Calculated properties

compound & space group & system & theory & remark & result \\
\hline
organosilicate glass (SiCOH) with CH3/Si = 2/3 (Si27C18O45H54 model) & - & reaction Si-CH3 + NH3 → Si-NH2 + CH4 of one molecule with one Si-CH3 bond, for one 1.83 Å Si–C bond selected for low transition-state energy, attacked Si coordinated by 3 O and 1 C, leaving C by 3 H and 1 Si, at 110°, 110° and 113° to the breaking bond & r2SCAN+rVV10 & not checked against measurements; the glass is a bond-switching model & pre-reactive complex energy relative to the separated reactants (free molecule and empty glass) 0.31 eV \\
RhCl3(ads) → RhCl2(ads) + Cl(ads) on Si-terminated RhSi(011) (MnP type, axes b < a < c) & - & - & r2SCAN+rVV10//rev-vdW-DF2 & this method puts whole depositions too far uphill & reaction energy E_rxn, non-interacting separate adsorbates -0.88 eV \\
tetragonal (P42/nmc) Hf0.5Zr0.5O2 with Y on 6.25% of the cation sites, Ge on 3.12% of the cation sites and compensating vacancies on 1.56% of the O sites & - & stress-free, one quasi-random Zr15Hf14Y2GeO63 cell & r2SCAN+rVV10 & - & mass density ρ 7.983 g/cc; effective polar phonon frequency ω_eff 236 cm-1 \\
antipolar Pbca-HfO2 with 18.8% of the host cations replaced by scandium and 4.69% of the oxygen sites left vacant to compensate & - & 0 GPa, Hf26Sc6O61 quasirandom supercell, single configuration & r2SCAN+rVV10 & - & effective coordination number of Sc 6.0; mean bond length at Sc sites 2.126 angstrom; effective coordination number of Hf 6.6; mean bond length at Hf sites 2.122 angstrom; effective coordination number of O 3.4; mean bond length at O sites 2.123 angstrom \\
decomposition of surface-bound SiF3I to SiF2I* and F* on Ru/Si-terminated CsCl-type RuSi (110) & - & - & harmonic transition-state theory on RPBE//rev-vdW-DF2 & only an estimate, as no saddle converged & log10 of the reverse rate constant in s⁻¹ at 300 °C, per site at unit coverages -6.5; log10 of the reactive uptake coefficient per gas-surface collision at T = 300 °C -19.7 \\
amorphous Si3N4, surface groups: 4.3 NH2/nm² + 4.3 NH/nm² & - & reaction Ru(C6H6)(chd) → Ru(C6H6)* + chd (Ru(C6H6)(chd) = (benzene)(1,3-cyclohexadiene)ruthenium) at a full inhibitor layer of acetylacetone (enol) (bound by Hacac + NH2* → C5H7O2* + NH3; 3.4 per nm²), less one molecule per cell,, 10 Pa gas pressure, 1.16 nm² cell & transition-state theory on r2SCAN+rVV10 & not checked against measurements; from a constrained structure, not a true saddle; its edge-sharing tetrahedra may be unusually reactive; one patch of a glass that a learned potential made; the slab has a lower form; the true top may be higher; with estimated vibrations & log10 of the pre-exponential factor for the reaction from the adsorbed state in s⁻¹ at 250 °C 13.3; log10 of the rate constant from the adsorbed state in s⁻¹ at 250 °C -21.0 \\
reaction 7/12 TaSi2(s) + SiH3N(CH3)2(g) → 1/4 Si3N4(s) + 17/12 SiC(s) + 7/12 TaC(s) + 9/2 H2(g) & - & - & optB88-vdW//rev-vdW-DF2 & not checked against measurements & reaction energy (electronic) -2.08 eV; free energy of reaction, ΔGr, at 200 °C and a partial pressure of 1 bar for each gas -4.36 eV; free energy of reaction, ΔGr, at 300 °C and a partial pressure of 1 bar for each gas -4.69 eV; free energy of reaction, ΔGr, at 400 °C and a partial pressure of 1 bar for each gas -5.03 eV \\
amorphous SiO2 with 4.1 OH per 100 Å² of surface & - & reaction O-H* + Ru(chd)(CO)3 → O-Ru(CO)3(chd·H)* (Ru(chd)(CO)3 = tricarbonyl(1,3-cyclohexadiene)ruthenium) at a full inhibitor layer of (dimethylamino)trimethylsilane (bound by SiMe3(NMe2) + H* → SiC3H9* + C2H7N; 2.8 per nm²), 10 Pa gas pressure, 1.45 nm² cell & transition-state theory on HSE06-D3(BJ)//r2SCAN+rVV10 & not checked against measurements; from a constrained structure, not a true saddle; one patch of a glass that a learned potential made; the slab has a lower form; with estimated vibrations & log10 of the rate constant from the adsorbed state in s⁻¹ at 250 °C -34.0 \\
monoclinic HfO2 & - & Hf_i, spin-1/2 center with charge +1 and roughly C1 symmetry & HSE06 & - & total spin population on the Hf atoms 0.71 electrons; total spin population on the O atoms 0.29 electrons \\
gaseous TiCl(OEt) & - & name: chloro(ethoxo)titanium & PBE0-D3(BJ)//ωB97X-D3(BJ) & the singlet is spin-contaminated, so the true gap is probably about twice this & S–T gap E_singlet − E_triplet (without ZPVE) 0.42 eV \\
YBi2Cu2O4Se2 & I4/mmm, tetragonal & structure optimized with r2SCAN & r²SCAN & - & mean Fermi velocity vF 3.44 ×10⁵ m/s \\
H2O + F → HF + OH reaction with all species adsorbed on Cu(111) & - & - & harmonic transition-state theory on rev-vdW-DF2 & this method missed its lab check on barriers & log10 of the reverse rate constant in s⁻¹ at 300 °C, per site at unit coverages 12.4 \\
vapor-phase conversion of SiHCl3 and OH into SiCl3 and H2O by an abstraction mechanism & - & - & PW6B95-D3(BJ)//ωB97X-D3(BJ) & - & enthalpy change from reactants to products at 298 K -110.4 kJ/mol \\
wurtzite AlN with Mg on 16.7% of the cation sites and Zr on 16.7% of the cation sites & - & (0001) film at +3% biaxial strain, one quasi-random Al32Mg8Zr8N48 cell & r2SCAN+rVV10 & - & effective coordination number of Al 3.9; mean bond length at Al sites 1.924 angstrom; effective coordination number of Mg 4.0; mean bond length at Mg sites 2.096 angstrom; effective coordination number of Zr 4.1; mean bond length at Zr sites 2.091 angstrom \\
Zn and Ti co-doped wurtzite AlN (16.7% and 16.7% of cation sites, respectively) & - & (0001) film, εxx = εyy = +2%, single SQS cell (Al32Zn8Ti8N48) & r2SCAN+rVV10 & - & effective coordination number of N 3.9; mean bond length at N sites 1.927 angstrom \\
gas-phase dissociative ionization e⁻ + In(acac) → In + acac⁺ (rearranged) + 2 e⁻ & - & acac: acetylacetonato & CCSD(T)//ωB97X-D3(BJ) & not checked against measurements & thermochemical threshold at 0 K 12.26 eV \\
one He atom on free-standing monolayer h-BN with a triangular nine-atom hole (six B and three N) whose 9 rim atoms each carry one H & - & - & transition-state theory on HSE06-D3(BJ) on r2SCAN+rVV10 geometries & not checked against measurements; rough, by a factor of ten or more; no tunnelling & log₁₀ of the per-pore translocation rate in s⁻¹ from gas at 25 °C and 1 bar 7.7; log₁₀ of the per-pore translocation rate in s⁻¹ from gas at 400 °C and 1 bar 8.0 \\
elementary step *WCl6 + *Si(CH3)3 → *WCl5 + *SiCl(CH3)3 on the W(110) surface & - & - & r2SCAN+rVV10//rev-vdW-DF2 & this method puts whole depositions too far uphill & reaction energy E_rxn, non-interacting separate adsorbates -2.31 eV \\
amorphous In-Ga-Zn oxide (In:Ga:Zn = 2:1:1) & - & O atom (bonded to 2 In and 1 Ga; 2.68 Å from the defect) at interstitial H (charge -1; as H on metal; nearest metals Zn at 1.6 Å, In at 2.0 Å, In at 2.4 Å, Zn at 2.8 Å and Ga at 3.7 Å) & r²SCAN & such values missed their lab check; a learned potential made the glass; usually not the lowest form at this charge; includes a lasting rearrangement of the glass & ¹⁷O NMR quadrupolar coupling parameter C_Q 5.37 MHz; asymmetry ηQ of the quadrupole coupling tensor 0.27 \\
the gas-phase dissociative ionization e⁻ + Sb(SH)3 → Sb(SH)2 + SH⁺ + 2 e⁻ & - & - & PBE0-D3(BJ)//ωB97X-D3(BJ) & not checked against measurements & thermochemical threshold at 0 K 12.90 eV \\
hydrogen-covered silicon (001)-2×1 surface with its in-plane lattice parameter changed by −1.5% & - & reaction GeH4(g) + H* → GeH3* + H2(g) (exchange with a surface group; the molecule's Ge atom gives one of its own H atoms to the leaving group, and takes the surface's) at a surface Si atom, A = 2.29 nm² per surface cell & transition-state theory on ωB97M-V//r2SCAN+rVV10 & not checked against measurements; a lower path may exist & lg(r/s⁻¹) per free surface site, gas → TS, 1 Torr, 400 °C -10.3; lg(r/s⁻¹) per free surface site, gas → TS, 1 Torr, 600 °C -6.7; lg(r/s⁻¹) per free surface site, gas → TS, 1 Torr, 800 °C -4.4; lg(r/s⁻¹) per free surface site, gas → TS, 1 Torr, 1000 °C -2.8; log10 of the rate coefficient in s⁻¹ for crossing the barrier out of the adsorbed state at 400 °C -2.9 \\
isolated system of one neutral selenium atom and one neutral tin atom & - & lowest electronic state found, positive when Sn carries the partial positive charge & scalar-relativistic r2SCAN & - & dipole moment at R = 0.7 Å -2.72 D; dipole moment at R = 0.8 Å -1.71 D; dipole moment at R = 0.9 Å -1.02 D; dipole moment at R = 1 Å -0.76 D; dipole moment at R = 1.1 Å -0.70 D; dipole moment at R = 1.2 Å -0.69 D \\
OH-terminated a-MoO3 (4.1 OH/nm²) as a model for molybdenum native oxide & - & bis(acetylacetonato)dicarbonylruthenium adsorbed, 10 Pa gas pressure, 1.46 nm² cell & transition-state theory on optB88-vdW//r2SCAN+rVV10 & not checked against measurements; one patch of a glass that a learned potential made & log10 θ_mol,eq (fractional, non-reactive) at 250 °C -3.5 \\
Ta & Im-3m, cubic & H_i, minimum-energy geometry along the jump path & RPBE & the same calculation in PBEsol missed its lab check & defect relaxation volume 2.8 Å3 \\